Computed values

Q: What does r2SCAN meta-GGA give for YAlS3 in R-3?
A: The minimum Al–S interatomic distance is 2.42 Å and the minimum Y–S interatomic distance is 2.68 Å.

Task: estimate the r2SCAN+rVV10 result for C14H22Cu3O16S2 in P-1.
Answer: minimum H–O interatomic distance 0.97 Å, minimum H–C interatomic distance 1.08 Å, minimum C–O interatomic distance 1.26 Å, first-neighbor distance r(C–C) 1.37 Å, minimum O–S interatomic distance 1.45 Å and minimum Cu–O interatomic distance 1.93 Å

Q: What does r2SCAN meta-GGA give for Na$_3$Li$_3$CdCl$_8$ in R$\bar{3}$m, rhombohedral?
A: The minimum Li–Cl interatomic distance is 2.62 Å, the minimum Cd–Cl interatomic distance is 2.63 Å and the minimum Na–Cl interatomic distance is 2.78 Å.

Q: What does r2SCAN+rVV10 give for RbTl2HoCl6 in R3?
A: The minimum Ho–Cl interatomic distance is 2.61 Å, the minimum Rb–Cl interatomic distance is 3.12 Å and the minimum Tl–Cl interatomic distance is 3.12 Å.